Computed values

formula & method & remark & result \\
\hline
MoSe2 (0001) deposited on GdScO3 (110) & r2SCAN+rVV10 with HSE06 band edges & 4f levels left out & valence band offset (film relative to the substrate) 0.825 eV; conduction band offset (film relative to the substrate) -4.06 eV \\
BeO (0001)A/SnSe (100) [Pnma] interface & r2SCAN+rVV10 & - & work of interfacial separation 0.535 J/m^2; smallest cross-interface atomic separation 2.18 Å; interface dipole barrier -1.07 eV \\
Fm-3m Rh2P(111) on C2/m As2Te3(100) & r2SCAN+rVV10 & this method failed a lab check: work of separation & work of interfacial separation 0.883 J/m^2 \\
NbFeSb (110) covered by TiAl3 (101), coincidence cell 2 & r2SCAN+rVV10 with HSE06 band edges & this method failed a lab check: a barrier's change between two metals on one substrate & n-type Schottky barrier height 0.553 eV; p-type Schottky barrier height 0.703 eV \\
PtSn2 (111)/Ga (100) interface & r2SCAN+rVV10 & - & work of interfacial separation 1.14 J/m^2; smallest cross-interface atomic separation 2.72 Å; ΔΦ (film relative to the substrate) -0.137 eV \\
Cr3Rh on amorphous ZrO2 & r2SCAN & a learned potential made the glass; this method failed a lab check: effective work function on HfO₂ & EWF 4.22 eV \\
In0.75Ga0.25As0.625P0.375/In0.9375Al0.0625As0.0625P0.9375 on InP(001) & HSE06 with spin–orbit coupling & - & conduction band offset (second layer relative to the first layer) 0.304 eV; valence band offset (first layer relative to the second layer) 0.295 eV; theoretical band gap of the first layer 0.820 eV; theoretical band gap of the second layer 1.42 eV \\
Cr (110)/ZrO2 (001) (baddeleyite structure) & r2SCAN+rVV10 with HSE06 band edges & - & n-type Schottky barrier height 1.12 eV \\